First-principles data

## Sr2Ag(PO4)2 (#12), temp. 300 K
r2SCAN meta-GGA results
κ_lat: 2.2 W/mK
isotope-pure lattice thermal conductivity (LTC): 2.2 W/mK
lattice thermal conductivity κL for 100 nm grains: 1.8 W/mK
lattice thermal diffusivity: 1.1 mm²/s
volumetric heat capacity at constant volume: 1.97 MJ/(m³ K)
heat-capacity-weighted anharmonic phonon linewidth as a percentage of frequency: 3.2

## Ca2BiSbO6 (#146), temp. 300 K
r2SCAN meta-GGA results
lattice contribution to the thermal conductivity parallel to a: 3.7 W/mK
b-axis lattice thermal conductivity: 3.7 W/mK
κph ∥ c: 3.1 W/mK

## K2Te2O5 (potassium pyrotellurite) (#14), temp. 300 K
r2SCAN meta-GGA results
lattice contribution to the thermal conductivity parallel to a: 1.0 W/mK
b-axis lattice thermal conductivity: 0.94 W/mK
κph ∥ c: 1.4 W/mK

## Ba6ZrS8 (#225), temp. 600 K
r2SCAN+rVV10 results
κ_lat: 1.4 W/mK
isotope-pure lattice thermal conductivity (LTC): 1.4 W/mK
lattice thermal conductivity κL for 100 nm grains: 0.96 W/mK
lattice thermal diffusivity: 1.1 mm²/s
volumetric heat capacity at constant volume: 1.25 MJ/(m³ K)
heat-capacity-weighted anharmonic phonon linewidth as a percentage of frequency: 6.2

## Cu2MgGeSe4 (#121), temp. 300 K
r2SCAN meta-GGA results
κ_lat: 4.8 W/mK
isotope-pure lattice thermal conductivity (LTC): 4.9 W/mK
lattice thermal conductivity κL for 100 nm grains: 2.3 W/mK
lattice thermal diffusivity: 2.8 mm²/s
volumetric heat capacity at constant volume: 1.73 MJ/(m³ K)
heat-capacity-weighted anharmonic phonon linewidth as a percentage of frequency: 2.3

## Ag2FeGaO4 (#164), temp. 300 K
r2SCAN+U results
lattice contribution to the thermal conductivity parallel to a: 19 W/mK
b-axis lattice thermal conductivity: 19 W/mK
κph ∥ c: 27 W/mK

## perovskite potassium trifluoronickelate, temp. 300 K
r2SCAN+U results
κ_lat: 4.7 W/mK
isotope-pure lattice thermal conductivity (LTC): 4.7 W/mK
lattice thermal conductivity κL for 100 nm grains: 4.0 W/mK
lattice thermal diffusivity: 1.6 mm²/s
volumetric heat capacity at constant volume: 2.83 MJ/(m³ K)
heat-capacity-weighted anharmonic phonon linewidth as a percentage of frequency: 3.4

## FeOCl-type titanium nitride iodide, temp. 300 K
r2SCAN+rVV10 results
lattice contribution to the thermal conductivity parallel to a: 13 W/mK
b-axis lattice thermal conductivity: 14 W/mK
κph ∥ c: 1.5 W/mK